- cubic RuAl (ruthenium aluminide) (space group Pm$\bar{3}$m), atomic chlorine adsorbed on the (110) surface, unreconstructed, with the step along [1-11], on the vicinal (5 4 -1) surface with terraces 10.9 Å wide, one Cl per 10.3 Å of step, with Cl at the step, bonded to 1 Al of the step's edge and 1 Ru of the step's edge: RPBE on rescaled PBEsol geometries (remark: not checked against measurements) E − E$_{terrace}$,min, lowest of 2 distinct values -0.41 eV, energy relative to the best terrace site, higher of 2 distinct values -0.36 eV